First-principles data

1. monoclinic In2Ga3AlAs5P (No. 8): rSCAN (remark: doubtful: it includes the strain energy of another functional's geometry) mixing energy relative to In2Ga3AlP6 and In2Ga3AlAs6 in the Cm structure 7.904 meV/atom